First-principles data

r²SCAN+U gives the cobalt manganese vanadium oxide CoMnV<sub>4</sub>O<sub>12</sub> (C2/m) a mean atomic volume of 11.2 Å³/atom.